Calculated properties

| compound | symmetry | case | method | remark | result | experimental value |
|---|---|---|---|---|---|---|
| LiP5 | Pna21 | - | the Bethe-Salpeter equation for an X-ray absorption spectrum (on r2SCAN's bands) | at one of P's 5 sites | BSE-calculated cross-section σ at the first peak of the phosphorus K-edge NEXAFS spectrum 0.46 Mb | - |
| sanmartinite (ZnWO4) | - | - | HSE06 | - | magnetic moment per atom 0.00 Bohr magnetons per atom | - |
| K2Cu3Ge4SiO14 | P-1 | temperature: 300, grain: 20 | Boltzmann equation in r2SCAN+U | - | r2SCAN+U BTE mode-averaged phonon linewidth normalized by frequency at 300 K 3.41 %; κC/(κP + κC) at T = 300 K (r2SCAN+U phonon BTE) 21.56 % | - |
| ScBr2Cl | C2/m | - | HSE06+D3 | - | magnetic moment per atom 0.00 Bohr magnetons per atom | - |
| ordered ScIn0.5Al0.5 | Fm-3m | (111) face | r2SCAN | - | work function 3.94 eV | - |
| AlAs | - | - | AMSET without the carriers' screening of phonons (r2SCAN's bands fitted to HSE06's, with spin-orbit coupling) | - | ratio of POP to total scattering rate for holes in the pristine crystal at T = 600 K 87 %; AMSET peak σS² along the most favorable axis divided by σS² along the least favorable axis at equal p-type doping and 600 K 1.0; maximum p-type power factor along the best axis at 600 K from AMSET 29.7 μW/(cm K²); hole conductivity σp from AMSET (10¹⁹ holes/cm³, 600 K) 56 S/cm; hole mobility at p = 10¹⁹ cm⁻³ and 600 K (AMSET) 35 cm²/Vs | - |
| tetragonal ZrOS | P4/nmm | - | r2SCAN+rVV10 | - | density ρ 5.63 g/cm3; energy above the convex hull of competing phases 8 meV per atom; E_coh 6.79 eV per atom | ZrOS (phase not stated): density = 4.87 g/cm³ |
| KReO4 | I41/a | - | r2SCAN+rVV10 | - | maximum acousto-optic figure of merit M2 for longitudinal waves 15.36 10⁻¹⁵ s³/kg; max. Brillouin FOM (n⁷p²/ρv) 230 10⁻⁹ m² s/kg; pressure dependence of the mean index of refraction d⟨n⟩/dP 21.56 10⁻³ per GPa; max. stress optical coefficient (SOC) 6.85 per TPa | - |